DFT results

HSE06 on r2SCAN+rVV10 geometries gives polar orthorhombic (Pca21) HfO2 with Sc on 12.5% of the cation sites and Mo on 6.25% of the cation sites (stress-free, one quasi-random Hf26Sc4Mo2O64 cell) (remark: not checked against measurements) a computed bandgap energy (counting any defect levels) of 2.95 eV.